Task: estimate the DD-r2SCAN result for an Os_{Mg} center in MgO (Fm-3m) (most stable geometry for each charge state) (remark: the supercell may bias an open shell's anisotropy; not checked against measurements).
Answer: lowest principal value of the elastic dipole (positive if it expands the crystal) (charge +2, Fermi level at the valence band top) 5.0 eV, middle principal value of the elastic dipole (positive if it expands the crystal) (charge +2, Fermi level at the valence band top) 6.2 eV and highest principal value of the elastic dipole (positive if it expands the crystal) (charge +2, Fermi level at the valence band top) 6.2 eV

Q: What does r2SCAN on r2SCAN+rVV10 geometries give for an O atom (in OH; bonded to H, and to Si of the surface; accepting an H bond from O) of reacted H2O2 (split into 2 × OH (on Si)) on clean NiSi(010) slab (Miller indices referred to the Pnma cell with b shortest) (coverage = 0.89/nm2) (remark: the thin slab distorts; the surface is metastable, as it has a lower form; other products may be lower)?
A: The Bader charge of O (ground state) is -1.44 e, the Bader charge of O (with the core hole, counting its charge) is -0.98 e and the adsorbate's gain of Bader electrons with the core hole (which overstates the charge transfer) is 0.32.

Q: What does HSE06 on r2SCAN geometries give for an In atom (neighbours O at 2.06, 2.19, 2.21 and 2.28 Å; nearest metal Zn at 2.79 Å; 1.96 Å from the defect) with the most spin in its sphere at an O vacancy (charge +1; the missing O was bonded to 2 In and 2 Zn; nearest metals In at 2.0 Å, Zn at 2.1 Å, In at 2.5 Å, Zn at 2.6 Å and Zn at 3.4 Å) in amorphous In-Zn oxide (In:Zn = 1:5) (remark: a learned potential made the glass; it may ionize in a larger cell; this form is never the stable one in HSE06)?
A: The net s spin on the atom (in its PAW sphere) is 0.146 electrons, the net p spin on the atom (in its PAW sphere) is 0.071 electrons and the net d spin on the atom (in its PAW sphere) is 0.005 electrons.

Q: What does DFT (r2SCAN) give for an O atom (of a hydroxyl; neighbours Ga at 1.84 Å (which has 4 O), Zn at 1.93 Å (4 O); H at 1.039 Å; 1.04 Å from the defect) at interstitial H (charge -1; as a hydroxyl; nearest metals Ga at 2.2 Å, Zn at 2.2 Å, Ga at 2.5 Å, Zn at 2.6 Å and In at 3.1 Å) in In-Ga-Zn oxide (amorphous, 4:2:3 metal atomic ratio) (remark: not checked against measurements; a learned potential made the glass; metals trap two of the electrons, and in HSE06 such forms are almost never as stable as charge +1; includes a lasting rearrangement of the glass; without the cell's charged background, about 0.2 eV higher per unit of positive charge; with the core hole its sign may differ)?
A: The initial-state O 1s binding-energy shift (relative to its element's mean in the defect-free film) is -0.10 eV and the initial-state O 1s binding-energy shift (relative to the same atom without the defect) is -0.42 eV.